Computed values

[r2SCAN meta-GGA] Fe2Rh3Pt4 [C2/m]: atomic volume = 14.2 Å³ per atom
[r2SCAN meta-GGA] KNbO(P2O7) [P21/c]: C11 = 80.5 GPa, C12 = 14.7 GPa, C13 = 16.5 GPa, C22 = 80.6 GPa, C23 = 23.7 GPa, C33 = 42.0 GPa